First-principles data

Crystal & Space group & Case & Theory & Remark & Result \\
\hline
NaPrTe2 (sodium praseodymium telluride) & R-3m, No. 166 & - & G0W0 from r²SCAN & 4f levels left out & theoretical band gap by G0W0 2.37 eV \\
CrFe3Co4 & R-3m & - & r²SCAN & - & largest atomic moment 3.08 μB; magnetisation 2.27 T; size of the spin polarisation at Fermi level 74 %; lead of parallel spins over the best other order 78 meV per magnetic atom \\
Pb4SF6 & R-3m, No. 166 & - & r²SCAN+rVV10 & - & shear modulus 24 GPa; Young's modulus 65 GPa \\
Mg2CdS3 (magnesium cadmium sulfide) & Cmc21, No. 36 & Na-for-Mg substitution & r²SCAN, against HSE06's band edges & - & defect's acceptor level, above the valence-band top 1.07 eV; defect's deepest level, from the nearer band edge 1.07 eV; peak of the defect's emission 2.10 eV; defect's classical barrier to capture 2.12 eV \\
TbErBr3 (terbium erbium bromide) & Pbam, No. 55 & - & r²SCAN+rVV10 & - & shear modulus 12 GPa; Young's modulus 28 GPa \\
Ta2CTe2 & P-3c1, No. 165 & species: O2 & rev-vdW-DF2 & - & energy given off on taking up O2 7.56 eV per molecule; mass that the first step takes up as O2 1.6 % \\
TbLuBr3 (terbium lutetium bromide) & Pbam, No. 55 & - & r²SCAN+rVV10 & - & bulk modulus 17 GPa \\
Pb2SnO4 & P42/mbc & - & r²SCANh & - & formation energy -1.52 eV/atom \\